Calculations on NaZnCrCl6 (P-31c) with r²SCAN+U shifted to the HSE06 gap yield an index of refraction at 589 nm for light polarized perpendicular to the c-axis of 1.88 and a refractive index for 589 nm light polarised parallel to the c-axis of 1.84. With r²SCAN shifted to the HSE06 gap, we obtain for KLiBi2F8 (P-1) a principal refractive index at 589 nm (16° from b) of 1.64, a refractive index at 589 nm for light polarized at 30° to a of 1.67 and a refractive index at 24° from [001] at a wavelength of 589 nm of 1.68. Calculations on LiBrF4 (I-4) with r²SCAN shifted to the HSE06 gap yield an index of refraction at 589 nm for light polarized perpendicular to the c-axis of 1.77 and a refractive index for 589 nm light polarised parallel to the c-axis of 1.34. With r²SCAN+rVV10 shifted to the HSE06 gap, we obtain for FeMoTe2 (P3m1) an index of refraction at 589 nm for light polarized perpendicular to the c-axis of 4.02 and a refractive index for 589 nm light polarised parallel to the c-axis of 3.45. Calculations on Ca2CuO2I (R-3m) with r²SCAN shifted to the HSE06 gap with spin–orbit coupling yield an index of refraction at 589 nm for light polarized perpendicular to the c-axis of 2.11 and a refractive index for 589 nm light polarised parallel to the c-axis of 2.04. With r²SCAN shifted to the HSE06 gap, we obtain for NaSeH (R3m) an index of refraction at 589 nm for light polarized perpendicular to the c-axis of 1.98 and a refractive index for 589 nm light polarised parallel to the c-axis of 1.99. Calculations on Cs2TeF6 (P-3m1) with r²SCAN shifted to the HSE06 gap yield an index of refraction at 589 nm for light polarized perpendicular to the c-axis of 1.66 and a refractive index for 589 nm light polarised parallel to the c-axis of 1.65. Calculations on TlMnP3O9 (Pnma) with r²SCAN+U shifted to the HSE06 gap yield an index of refraction along a at a wavelength of 589 nm of 1.67, a n_b(589 nm) of 1.64 and a refractive index for 589 nm light polarised parallel to the c-axis of 1.66.